Relaxed structures from a DFT study of these cases:
- the etch step (*Si)2(*SiI)SiI + F2(g) → (*Si)2SiIF + *SiIF (F2 breaking the Si-Si dimer bond) on Si(100)-(2×1), with one I on each dimer atom
- the etch step F2(g) → F (on a further I) + F (on a further I), with none of the surface's bonds parted, and I-I formed (the first reaction of F2 near the Si-Si dimer bond of (*Si)2(*SiI)SiI) on Si(100)-(2×1), with one I on each dimer atom

They can include metastable forms, forms that only their symmetry keeps from distorting, and reference structures, such as a clean host or a free molecule. Many lattices were held, and may come from another functional. Learned potentials proposed many of the starting structures, and made any amorphous part.

A slab (2 F, 16 H, 8 I and 56 Si atoms), relaxed in r2SCAN+rVV10 with the first 32 atoms held:
82
Lattice="10.8715 0 0 0 10.8715 0 0 0 25" pbc="T T F"
H 0.806 0.806 6.005
H 6.239 0.804 6
H 1.912 1.912 6.005
H 7.35 1.914 6
H 3.524 3.524 6.005
H 8.957 3.522 6
H 4.63 4.63 6.005
H 10.068 4.632 6
H 0.804 6.239 6
H 6.242 6.242 6.005
H 7.348 7.348 6.005
H 1.914 7.35 6
H 3.522 8.957 6
H 8.959 8.959 6.005
H 4.632 10.068 6
H 10.066 10.066 6.005
Si 0 0 6.928
Si 5.436 0 6.928
Si 2.718 2.718 6.928
Si 8.154 2.718 6.928
Si 0 5.436 6.928
Si 5.436 5.436 6.928
Si 2.718 8.154 6.928
Si 8.154 8.154 6.928
Si 4.077 1.359 8.287
Si 9.513 1.359 8.287
Si 1.359 4.077 8.287
Si 6.795 4.077 8.287
Si 4.077 6.795 8.287
Si 9.513 6.795 8.287
Si 1.359 9.513 8.287
Si 6.795 9.513 8.287
Si 8.131 0.021 9.635
Si 5.45 2.705 9.648
Si 8.165 5.422 9.627
Si 0.026 8.126 9.641
Si 5.412 8.153 9.649
Si 2.73 10.87 9.615
Si 10.867 2.745 9.659
Si 2.7 5.45 9.662
Si 1.41 1.379 10.945
Si 6.763 6.733 10.946
Si 9.505 9.502 10.904
Si 4.072 4.063 10.963
Si 4.027 9.509 11.015
Si 6.798 1.366 11.062
Si 9.533 4.139 11.053
Si 1.354 6.793 11.093
Si 8.156 8.1 12.199
Si 0.024 10.866 12.19
Si 2.759 2.712 12.344
Si 5.409 5.39 12.339
Si 8.189 2.769 12.401
Si 5.407 10.822 12.378
Si 10.865 5.47 12.529
Si 2.674 8.208 12.465
Si 9.652 1.385 13.581
Si 6.82 9.408 13.577
Si 4.122 6.84 13.715
Si 4.064 1.281 13.752
Si 1.435 4.055 13.792
Si 6.819 4.096 13.775
Si 9.436 6.932 13.788
Si 1.205 9.586 13.762
Si 8.549 10.526 14.609
F 4.107 3.953 14.71
Si 2.203 0.46 14.931
Si 7.655 5.947 14.947
Si 5.964 7.68 14.942
Si 0.534 2.213 14.953
Si 10.171 8.841 15.013
Si 5.308 2.788 15.093
Si 2.831 5.478 15.108
I 7.335 0.885 16.407
I 1.017 6.576 16.392
F 3.673 5.387 16.484
I 8.162 5.26 17.236
I 2.65 10.506 17.182
I 0.109 2.613 17.334
I 5.586 8.167 17.308
I 4.854 2.877 17.544
I 9.81 9.055 17.498

A slab (2 F, 16 H, 8 I and 56 Si atoms), relaxed in r2SCAN+rVV10 with the first 32 atoms held:
82
Lattice="10.8715 0 0 0 10.8715 0 0 0 27.5" pbc="T T F"
H 0.806 0.806 6.005
H 6.239 0.804 6
H 1.912 1.912 6.005
H 7.35 1.914 6
H 3.524 3.524 6.005
H 8.957 3.522 6
H 4.63 4.63 6.005
H 10.068 4.632 6
H 0.804 6.239 6
H 6.242 6.242 6.005
H 7.348 7.348 6.005
H 1.914 7.35 6
H 3.522 8.957 6
H 8.959 8.959 6.005
H 4.632 10.068 6
H 10.066 10.066 6.005
Si 0 0 6.928
Si 5.436 0 6.928
Si 2.718 2.718 6.928
Si 8.154 2.718 6.928
Si 0 5.436 6.928
Si 5.436 5.436 6.928
Si 2.718 8.154 6.928
Si 8.154 8.154 6.928
Si 4.077 1.359 8.287
Si 9.513 1.359 8.287
Si 1.359 4.077 8.287
Si 6.795 4.077 8.287
Si 4.077 6.795 8.287
Si 9.513 6.795 8.287
Si 1.359 9.513 8.287
Si 6.795 9.513 8.287
Si 8.13 0.023 9.638
Si 5.458 2.694 9.647
Si 10.852 2.74 9.636
Si 8.173 5.411 9.645
Si 2.698 5.46 9.637
Si 0.017 8.132 9.644
Si 5.416 8.175 9.638
Si 2.74 10.852 9.645
Si 1.353 1.363 10.92
Si 4.078 4.085 10.917
Si 6.8 6.805 10.921
Si 9.507 9.52 10.917
Si 6.797 1.353 11.081
Si 9.508 4.061 11.071
Si 1.359 6.788 11.071
Si 4.089 9.513 11.072
Si 10.861 0.007 12.235
Si 2.719 2.729 12.236
Si 5.441 5.44 12.241
Si 8.15 8.167 12.246
Si 8.174 2.687 12.483
Si 10.859 5.426 12.458
Si 2.711 8.165 12.452
Si 5.452 10.86 12.483
Si 3.957 1.361 13.7
Si 1.356 3.967 13.723
Si 6.777 4.15 13.709
Si 4.145 6.763 13.712
Si 9.455 6.862 13.701
Si 1.309 9.606 13.681
Si 9.575 1.255 13.764
Si 6.873 9.439 13.764
Si 4.887 3.25 14.737
Si 3.19 4.912 14.805
Si 7.676 5.961 14.931
Si 10.434 8.643 14.887
Si 2.252 0.441 15.017
Si 0.528 2.118 14.953
Si 5.932 7.626 14.96
Si 8.679 10.308 15.004
F 7.222 2.653 16.663
I 0.608 8.186 17.074
I 3.51 0.373 17.181
I 5.499 3.431 17.233
I 8.496 5.678 17.222
I 10.717 2.45 17.282
I 2.838 4.85 17.337
I 5.196 7.891 17.271
I 7.946 10.548 17.31
F 5.071 0.699 18.765

A slab (2 F, 16 H, 8 I and 56 Si atoms), relaxed in r2SCAN+rVV10 with the first 32 atoms held:
82
Lattice="10.8715 0 0 0 10.8715 0 0 0 25" pbc="T T F"
H 0.806 0.806 6.005
H 6.239 0.804 6
H 1.912 1.912 6.005
H 7.35 1.914 6
H 3.524 3.524 6.005
H 8.957 3.522 6
H 4.63 4.63 6.005
H 10.068 4.632 6
H 0.804 6.239 6
H 6.242 6.242 6.005
H 7.348 7.348 6.005
H 1.914 7.35 6
H 3.522 8.957 6
H 8.959 8.959 6.005
H 4.632 10.068 6
H 10.066 10.066 6.005
Si 0 0 6.928
Si 5.436 0 6.928
Si 2.718 2.718 6.928
Si 8.154 2.718 6.928
Si 0 5.436 6.928
Si 5.436 5.436 6.928
Si 2.718 8.154 6.928
Si 8.154 8.154 6.928
Si 4.077 1.359 8.287
Si 9.513 1.359 8.287
Si 1.359 4.077 8.287
Si 6.795 4.077 8.287
Si 4.077 6.795 8.287
Si 9.513 6.795 8.287
Si 1.359 9.513 8.287
Si 6.795 9.513 8.287
Si 2.731 0.002 9.638
Si 8.133 0.021 9.621
Si 10.866 2.739 9.641
Si 8.151 5.423 9.638
Si 2.699 5.454 9.64
Si 5.414 8.16 9.641
Si 5.458 2.695 9.661
Si 0.031 8.122 9.655
Si 4.068 4.085 10.942
Si 9.502 9.521 10.9
Si 1.394 1.399 10.958
Si 9.51 4.088 11.028
Si 6.752 6.759 10.959
Si 4.066 9.515 11.029
Si 6.817 1.338 11.073
Si 1.381 6.774 11.092
Si -0.001 0.019 12.203
Si 8.132 8.154 12.204
Si 2.752 2.765 12.334
Si 5.388 5.4 12.334
Si 8.214 2.702 12.429
Si 5.451 10.814 12.428
Si 10.848 5.406 12.452
Si 2.747 8.177 12.452
Si 4.074 1.346 13.697
Si 9.628 1.31 13.715
Si 6.809 4.079 13.697
Si 9.46 6.902 13.65
Si 6.841 9.398 13.715
Si 1.25 9.563 13.651
Si 1.358 4.009 13.804
Si 4.145 6.796 13.804
Si 2.276 0.403 14.835
Si 7.749 5.878 14.835
Si 8.619 10.406 14.824
F 1.29 6.862 14.907
Si 10.3 8.723 14.917
Si 0.582 2.111 15.019
Si 5.228 2.926 15.03
F 4.07 4.089 15.005
Si 2.44 5.713 15.023
Si 6.041 7.573 15.019
I 3.237 10.256 16.848
I 8.761 4.92 16.852
I 7.852 0.307 16.999
I 10.586 8.436 17.336
I 0.409 2.215 17.472
I 5.328 2.816 17.475
I 2.553 5.596 17.46
I 5.93 7.75 17.471
